Calculated properties

MgZnCd2O4 in Amm2 was studied in LDA (remark: doubtful: it includes the strain energy of another functional's geometry), where its ΔE_mix vs. Amm2 MgZn3O4 and Amm2 MgCd3O4 equals 3.487 meV/atom.